* α-cristobalite SiO2(101) with 4.9 F per nm², etch step (*O)SiF3 + HF(g) + H2O(g) → *OH + H2O(g) + SiF4(g) (HF breaking the last Si-O back bond, with H2O as the proton's relay; once the site has reacted with 2 HF), 1.63 nm² cell: HSE06-D3(BJ)//r2SCAN+rVV10 calculated thin-slab energy gap before the reaction step, taking surface states into account 8.10 eV, E_HOMO (slab, before reaction, vs. vacuum) -10.12 eV, slab conduction band minimum (CBM) including surface states, relative to vacuum, before reaction -2.02 eV, calculated electronic band gap of the thin slab model at the end of the step, including surface states, with any evolved gas removed 7.90 eV, vacuum-referenced energy of the slab's highest occupied state after reaction and desorption of any volatile product -9.81 eV, slab LUMO energy vs. vacuum after reaction, with any gas-phase product removed -1.91 eV